DFT results

compound, space group, case, functional, longest distance from Cs to its first shell of neighbours [Å], strain normal to the (001) plane [%]
Cs2Li2RhO4, Immm, +3% biaxial strain in the (001) plane, r2SCAN, 3.701, -1.533